Calculated properties

Crystal	Symmetry	System	Method	Remark	Result	experimental value
ZnGa4Al5	P-1	tin incorporated on the gallium sublattice (Sn_{Ga}) (site 2 of 2), 1 in 20	PBEsol	-	unit-cell edge length a 2.912 Å; lattice constant b 2.894 Å; unit-cell edge length c 19.75 Å; mean dopant-site bond length (CN = 12) 2.984 Å; volumetric strain based on volume per atom 1.410 %	-
TiBiSe2	P-6m2	-	BEEF-vdW	doubtful: it includes the strain energy of another functional's geometry	formation energy -0.75 eV/atom	-
Al4PAs3	I-42m	antimony incorporated on the phosphorus sublattice (Sb_{P}), 1 in 5	r2SCAN	-	unit-cell edge length a 5.660 Å; unit-cell edge length c 11.32 Å; mean dopant-site bond length (CN = 4) 2.605 Å; volumetric strain based on volume per atom 1.835 %	-
In2SeS	P2/m	phosphorus incorporated on the sulfur sublattice (P_{S}), 1 in 8	r2SCAN+D3(BJ)	-	calculated widest DOS gap near the Fermi level EF 0.754 eV; calculated ε(lowest unoccupied) − ε(highest occupied) 0.000 eV	-
Mg2Cd3STe4	R3m	(11-20) surface, 8.9 Å film	HSE06	-	mean nearest-neighbour distance 2.674 Å; slab thickness between the outermost nuclei 7.522 Å; shortest nearest-neighbor distance 2.406 Å	-
LaAuCuGa2 (110)	P4/nmm	8.7 Å film	SOGGA	-	work function φ 3.86 eV	-
Zr3NbAl12	P4mm	neutral zirconium on the aluminum site (Zr_{Al}) (site 1 of 8), 64-atom cell	mTASK	-	DOS within ~0.4 eV of EF 0.270 states/eV per atom	-
SiGe	Pmmn	gallium incorporated on the silicon sublattice (Ga_{Si}), 1 in 16	HSE06	-	calculated widest DOS gap near the Fermi level EF 0.596 eV; calculated ε(lowest unoccupied) − ε(highest occupied) 0.000 eV	Si0.5Ge0.5 (alloy, amorphous): optical gap 1.43 eV (film, hydrogenated a-Si,Ge:H, about 50 at.% Ge, magnetron sputtered, Tauc plot)